First-principles data

formula  space group  system  method  remark  PBEsol equilibrium volume [Å3/atom]  PBEsol formation enthalpy ΔH_f at 0 K [eV atom⁻¹]
orthorhombic Pd8Ge  Cmmm  compare: mixture  DFT-PBEsol  -  15.05  -0.186
cubic CoScTe  F-43m  compare: mixture  DFT-PBEsol  -  17.75  -0.858
cubic SmPd2Bi  Fm-3m  compare: mixture  DFT-PBEsol  4f levels left out  20.46  -0.731